{"formula": "Cu4Zn3Al", "sg": "Im-3m", "case": "spin-orbit: if heavy", "xc": "r²SCAN", "phonon-limited resistivity at room temperature along the most conductive direction (r2SCAN, with any spin-orbit correction) [uOhm cm]": 4.74, "resistivity anisotropy ρ_max/ρ_min (r2SCAN, with any spin-orbit correction)": 1.00, "phonon-limited resistivity at 77 K from the Ziman formula (r2SCAN, including any spin-orbit correction) [uOhm cm]": 0.85, "r2SCAN phonon-limited temperature coefficient of resistivity α at room temperature with any correction for spin-orbit coupling [% per K]": 0.357, "Drude momentum relaxation time of electrons at room temperature in r2SCAN, with any spin-orbit coupling correction included [fs]": 13.9, "r²SCAN intraband plasma frequency with spin-orbit coupling correction, if any [eV]": 8.61}
{"formula": "Zr2B2C", "sg": "P63/mmc", "case": "spin-orbit: if heavy", "xc": "r²SCAN", "phonon-limited resistivity at room temperature along the most conductive direction (r2SCAN, with any spin-orbit correction) [uOhm cm]": 7.73, "resistivity anisotropy ρ_max/ρ_min (r2SCAN, with any spin-orbit correction)": 1.43, "phonon-limited resistivity at 77 K from the Ziman formula (r2SCAN, including any spin-orbit correction) [uOhm cm]": 0.48, "temperature coefficient of resistivity (TCR) due to electron-phonon scattering at room temperature [% per K]": 0.517, "Drude momentum relaxation time of electrons at room temperature in r2SCAN, with any spin-orbit coupling correction included [fs]": 36.9, "r²SCAN intraband plasma frequency with spin-orbit coupling correction, if any [eV]": 3.70}
{"formula": "Sc2BeBSe", "sg": "P-6m2", "case": "spin-orbit: if heavy", "xc": "r²SCAN", "phonon-limited resistivity at room temperature along the most conductive direction (r2SCAN, with any spin-orbit correction) [uOhm cm]": 35.03, "resistivity anisotropy ρ_max/ρ_min (r2SCAN, with any spin-orbit correction)": 1.02, "resistivity due to phonon scattering at 77 K, calculated with Ziman's formula [uOhm cm]": 3.08, "r2SCAN phonon-limited temperature coefficient of resistivity α at room temperature with any correction for spin-orbit coupling [% per K]": 0.439, "Drude momentum relaxation time of electrons at room temperature in r2SCAN, with any spin-orbit coupling correction included [fs]": 11.3, "r²SCAN intraband plasma frequency with spin-orbit coupling correction, if any [eV]": 3.51}
{"formula": "Sc2MgO", "sg": "R-3m", "xc": "r²SCAN", "phonon-limited resistivity at room temperature along the most conductive direction (r2SCAN, with any spin-orbit correction) [uOhm cm]": 46.08}
{"formula": "Ti5VGe12", "sg": "F222", "case": "spin-orbit: if heavy", "xc": "r²SCAN", "phonon-limited resistivity at room temperature along the most conductive direction (r2SCAN, with any spin-orbit correction) [uOhm cm]": 17.02, "resistivity anisotropy ρ_max/ρ_min (r2SCAN, with any spin-orbit correction)": 1.15, "phonon-limited resistivity at 77 K from the Ziman formula (r2SCAN, including any spin-orbit correction) [uOhm cm]": 2.16, "r2SCAN phonon-limited temperature coefficient of resistivity α at room temperature with any correction for spin-orbit coupling [% per K]": 0.379, "Drude momentum relaxation time of electrons at room temperature in r2SCAN, with any spin-orbit coupling correction included [fs]": 16.5, "r²SCAN intraband plasma frequency with spin-orbit coupling correction, if any [eV]": 4.08}
{"formula": "ScMg7N2", "sg": "P-3m1", "case": "spin-orbit: if heavy", "xc": "r²SCAN", "phonon-limited resistivity at room temperature along the most conductive direction (r2SCAN, with any spin-orbit correction) [uOhm cm]": 8.83, "resistivity anisotropy ρ_max/ρ_min (r2SCAN, with any spin-orbit correction)": 82.36, "phonon-limited resistivity at 77 K from the Ziman formula (r2SCAN, including any spin-orbit correction) [uOhm cm]": 1.53, "r2SCAN phonon-limited temperature coefficient of resistivity α at room temperature with any correction for spin-orbit coupling [% per K]": 0.387, "Drude momentum relaxation time of electrons at room temperature in r2SCAN, with any spin-orbit coupling correction included [fs]": 22.1, "r²SCAN intraband plasma frequency with spin-orbit coupling correction, if any [eV]": 4.10}
{"formula": "Mo2Ga2C", "sg": "P63/mmc", "xc": "r²SCAN", "phonon-limited resistivity at room temperature along the most conductive direction (r2SCAN, with any spin-orbit correction) [uOhm cm]": 19.38}
{"formula": "TiSiAs", "sg": "P4/nmm", "case": "spin-orbit: if heavy", "xc": "r²SCAN", "phonon-limited resistivity at room temperature along the most conductive direction (r2SCAN, with any spin-orbit correction) [uOhm cm]": 16.43, "resistivity anisotropy ρ_max/ρ_min (r2SCAN, with any spin-orbit correction)": 4.65, "phonon-limited resistivity at 77 K from the Ziman formula (r2SCAN, including any spin-orbit correction) [uOhm cm]": 2.58, "r2SCAN phonon-limited temperature coefficient of resistivity α at room temperature with any correction for spin-orbit coupling [% per K]": 0.389, "Drude momentum relaxation time of electrons at room temperature in r2SCAN, with any spin-orbit coupling correction included [fs]": 10.1, "r²SCAN intraband plasma frequency with spin-orbit coupling correction, if any [eV]": 4.66}
{"formula": "Sc3S4", "sg": "Cmmm", "case": "spin-orbit: if heavy", "xc": "r²SCAN", "phonon-limited resistivity at room temperature along the most conductive direction (r2SCAN, with any spin-orbit correction) [uOhm cm]": 23.09, "resistivity anisotropy ρ_max/ρ_min (r2SCAN, with any spin-orbit correction)": 1.08, "phonon-limited resistivity at 77 K from the Ziman formula (r2SCAN, including any spin-orbit correction) [uOhm cm]": 2.21, "r2SCAN phonon-limited temperature coefficient of resistivity α at room temperature with any correction for spin-orbit coupling [% per K]": 0.396, "Drude momentum relaxation time of electrons at room temperature in r2SCAN, with any spin-orbit coupling correction included [fs]": 15.4, "Drude plasma frequency calculated with r2SCAN [eV]": 3.66}
{"formula": "NiCu3Zn2", "sg": "P4/mmm", "case": "spin-orbit: if heavy", "xc": "r²SCAN", "phonon-limited resistivity at room temperature along the most conductive direction (r2SCAN, with any spin-orbit correction) [uOhm cm]": 2.80, "resistivity anisotropy ρ_max/ρ_min (r2SCAN, with any spin-orbit correction)": 1.38, "resistivity due to phonon scattering at 77 K, calculated with Ziman's formula [uOhm cm]": 0.53, "r2SCAN phonon-limited temperature coefficient of resistivity α at room temperature with any correction for spin-orbit coupling [% per K]": 0.362, "Drude momentum relaxation time of electrons at room temperature in r2SCAN, with any spin-orbit coupling correction included [fs]": 25.6, "r²SCAN intraband plasma frequency with spin-orbit coupling correction, if any [eV]": 7.47}
{"formula": "V2C", "sg": "Pbcn", "case": "spin-orbit: if heavy", "xc": "r²SCAN", "phonon-limited resistivity at room temperature along the most conductive direction (r2SCAN, with any spin-orbit correction) [uOhm cm]": 40.88, "resistivity anisotropy ρ_max/ρ_min (r2SCAN, with any spin-orbit correction)": 1.81, "resistivity due to phonon scattering at 77 K, calculated with Ziman's formula [uOhm cm]": 4.29, "r2SCAN phonon-limited temperature coefficient of resistivity α at room temperature with any correction for spin-orbit coupling [% per K]": 0.426, "Drude momentum relaxation time of electrons at room temperature in r2SCAN, with any spin-orbit coupling correction included [fs]": 15.4, "r²SCAN intraband plasma frequency with spin-orbit coupling correction, if any [eV]": 2.52}
{"formula": "ScTiB4", "sg": "P6/mmm", "case": "spin-orbit: if heavy", "xc": "r²SCAN", "phonon-limited resistivity at room temperature along the most conductive direction (r2SCAN, with any spin-orbit correction) [uOhm cm]": 6.78, "resistivity anisotropy ρ_max/ρ_min (r2SCAN, with any spin-orbit correction)": 1.17, "phonon-limited resistivity at 77 K from the Ziman formula (r2SCAN, including any spin-orbit correction) [uOhm cm]": 0.16, "temperature coefficient of resistivity (TCR) due to electron-phonon scattering at room temperature [% per K]": 0.561, "Drude momentum relaxation time of electrons at room temperature in r2SCAN, with any spin-orbit coupling correction included [fs]": 24.2, "r²SCAN intraband plasma frequency with spin-orbit coupling correction, if any [eV]": 5.33}
{"formula": "Sc3TiN4", "sg": "Pm-3m", "case": "spin-orbit: if heavy", "xc": "r²SCAN", "phonon-limited resistivity at room temperature along the most conductive direction (r2SCAN, with any spin-orbit correction) [uOhm cm]": 27.38, "resistivity anisotropy ρ_max/ρ_min (r2SCAN, with any spin-orbit correction)": 1.00, "resistivity due to phonon scattering at 77 K, calculated with Ziman's formula [uOhm cm]": 2.08, "r2SCAN phonon-limited temperature coefficient of resistivity α at room temperature with any correction for spin-orbit coupling [% per K]": 0.440, "Drude momentum relaxation time of electrons at room temperature in r2SCAN, with any spin-orbit coupling correction included [fs]": 9.1, "r²SCAN intraband plasma frequency with spin-orbit coupling correction, if any [eV]": 4.43}
{"formula": "TiP", "sg": "P63/mmc", "case": "spin-orbit: if heavy", "xc": "r²SCAN", "phonon-limited resistivity at room temperature along the most conductive direction (r2SCAN, with any spin-orbit correction) [uOhm cm]": 24.39, "resistivity anisotropy ρ_max/ρ_min (r2SCAN, with any spin-orbit correction)": 1.46, "phonon-limited resistivity at 77 K from the Ziman formula (r2SCAN, including any spin-orbit correction) [uOhm cm]": 2.09, "r2SCAN phonon-limited temperature coefficient of resistivity α at room temperature with any correction for spin-orbit coupling [% per K]": 0.414, "Drude momentum relaxation time of electrons at room temperature in r2SCAN, with any spin-orbit coupling correction included [fs]": 21.9, "Drude plasma frequency calculated with r2SCAN [eV]": 2.86}
{"formula": "YZr4C4O", "sg": "I4/m", "case": "spin-orbit: if heavy", "xc": "r²SCAN", "phonon-limited resistivity at room temperature along the most conductive direction (r2SCAN, with any spin-orbit correction) [uOhm cm]": 15.88, "resistivity anisotropy ρ_max/ρ_min (r2SCAN, with any spin-orbit correction)": 1.57, "phonon-limited resistivity at 77 K from the Ziman formula (r2SCAN, including any spin-orbit correction) [uOhm cm]": 1.29, "temperature coefficient of resistivity (TCR) due to electron-phonon scattering at room temperature [% per K]": 0.491, "Drude momentum relaxation time of electrons at room temperature in r2SCAN, with any spin-orbit coupling correction included [fs]": 15.4, "r²SCAN intraband plasma frequency with spin-orbit coupling correction, if any [eV]": 3.89}
{"formula": "Ti5Be2B8", "sg": "Amm2", "case": "spin-orbit: if heavy", "xc": "r²SCAN", "phonon-limited resistivity at room temperature along the most conductive direction (r2SCAN, with any spin-orbit correction) [uOhm cm]": 7.90, "resistivity anisotropy ρ_max/ρ_min (r2SCAN, with any spin-orbit correction)": 1.59, "phonon-limited resistivity at 77 K from the Ziman formula (r2SCAN, including any spin-orbit correction) [uOhm cm]": 0.30, "temperature coefficient of resistivity (TCR) due to electron-phonon scattering at room temperature [% per K]": 0.529, "Drude momentum relaxation time of electrons at room temperature in r2SCAN, with any spin-orbit coupling correction included [fs]": 26.3, "r²SCAN intraband plasma frequency with spin-orbit coupling correction, if any [eV]": 4.43}
{"formula": "Sc5Ge3", "sg": "P63/mcm", "xc": "r²SCAN", "phonon-limited resistivity at room temperature along the most conductive direction (r2SCAN, with any spin-orbit correction) [uOhm cm]": 85.27}
{"formula": "L12 ScAl3", "sg": "Pm-3m", "case": "spin-orbit: if heavy", "xc": "r²SCAN", "phonon-limited resistivity at room temperature along the most conductive direction (r2SCAN, with any spin-orbit correction) [uOhm cm]": 6.24, "resistivity anisotropy ρ_max/ρ_min (r2SCAN, with any spin-orbit correction)": 1.00, "phonon-limited resistivity at 77 K from the Ziman formula (r2SCAN, including any spin-orbit correction) [uOhm cm]": 0.45, "r2SCAN phonon-limited temperature coefficient of resistivity α at room temperature with any correction for spin-orbit coupling [% per K]": 0.412, "Drude momentum relaxation time of electrons at room temperature in r2SCAN, with any spin-orbit coupling correction included [fs]": 22.3, "r²SCAN intraband plasma frequency with spin-orbit coupling correction, if any [eV]": 5.93}
{"formula": "LiCuBe6Al", "sg": "I41md", "case": "spin-orbit: if heavy", "xc": "r²SCAN", "phonon-limited resistivity at room temperature along the most conductive direction (r2SCAN, with any spin-orbit correction) [uOhm cm]": 13.16, "resistivity anisotropy ρ_max/ρ_min (r2SCAN, with any spin-orbit correction)": 1.04, "phonon-limited resistivity at 77 K from the Ziman formula (r2SCAN, including any spin-orbit correction) [uOhm cm]": 0.60, "temperature coefficient of resistivity (TCR) due to electron-phonon scattering at room temperature [% per K]": 0.526, "Drude momentum relaxation time of electrons at room temperature in r2SCAN, with any spin-orbit coupling correction included [fs]": 15.6, "r²SCAN intraband plasma frequency with spin-orbit coupling correction, if any [eV]": 4.85}
{"formula": "V2CAs", "sg": "P63/mmc", "case": "spin-orbit: if heavy", "xc": "r²SCAN", "phonon-limited resistivity at room temperature along the most conductive direction (r2SCAN, with any spin-orbit correction) [uOhm cm]": 22.08, "resistivity anisotropy ρ_max/ρ_min (r2SCAN, with any spin-orbit correction)": 1.58, "resistivity due to phonon scattering at 77 K, calculated with Ziman's formula [uOhm cm]": 2.05, "r2SCAN phonon-limited temperature coefficient of resistivity α at room temperature with any correction for spin-orbit coupling [% per K]": 0.439, "Drude momentum relaxation time of electrons at room temperature in r2SCAN, with any spin-orbit coupling correction included [fs]": 10.0, "r²SCAN intraband plasma frequency with spin-orbit coupling correction, if any [eV]": 4.10}
{"formula": "Ti2CN", "sg": "R-3m", "case": "spin-orbit: if heavy", "xc": "r²SCAN", "phonon-limited resistivity at room temperature along the most conductive direction (r2SCAN, with any spin-orbit correction) [uOhm cm]": 12.70, "resistivity anisotropy ρ_max/ρ_min (r2SCAN, with any spin-orbit correction)": 1.05, "phonon-limited resistivity at 77 K from the Ziman formula (r2SCAN, including any spin-orbit correction) [uOhm cm]": 0.59, "r2SCAN phonon-limited temperature coefficient of resistivity α at room temperature with any correction for spin-orbit coupling [% per K]": 0.498, "Drude momentum relaxation time of electrons at room temperature in r2SCAN, with any spin-orbit coupling correction included [fs]": 9.5, "r²SCAN intraband plasma frequency with spin-orbit coupling correction, if any [eV]": 6.33}
{"formula": "NiPdCu6Be", "sg": "I4mm", "case": "spin-orbit: if heavy", "xc": "r²SCAN", "phonon-limited resistivity at room temperature along the most conductive direction (r2SCAN, with any spin-orbit correction) [uOhm cm]": 3.25, "resistivity anisotropy ρ_max/ρ_min (r2SCAN, with any spin-orbit correction)": 1.34, "phonon-limited resistivity at 77 K from the Ziman formula (r2SCAN, including any spin-orbit correction) [uOhm cm]": 0.51, "r2SCAN phonon-limited temperature coefficient of resistivity α at room temperature with any correction for spin-orbit coupling [% per K]": 0.376, "Drude momentum relaxation time of electrons at room temperature in r2SCAN, with any spin-orbit coupling correction included [fs]": 29.9, "r²SCAN intraband plasma frequency with spin-orbit coupling correction, if any [eV]": 6.79}
{"formula": "La2Ga2As", "sg": "R-3m", "case": "spin-orbit: if heavy", "xc": "r²SCAN", "phonon-limited resistivity at room temperature along the most conductive direction (r2SCAN, with any spin-orbit correction) [uOhm cm]": 54.95, "resistivity anisotropy ρ_max/ρ_min (r2SCAN, with any spin-orbit correction)": 1.66, "phonon-limited resistivity at 77 K from the Ziman formula (r2SCAN, including any spin-orbit correction) [uOhm cm]": 11.88, "r2SCAN phonon-limited temperature coefficient of resistivity α at room temperature with any correction for spin-orbit coupling [% per K]": 0.350, "Drude scattering time τ at room temperature [fs]": 10.7, "Drude plasma frequency calculated with r2SCAN [eV]": 2.68}
{"formula": "Mg2RhSi2", "sg": "C2/m", "xc": "r²SCAN", "phonon-limited resistivity at room temperature along the most conductive direction (r2SCAN, with any spin-orbit correction) [uOhm cm]": 13.10}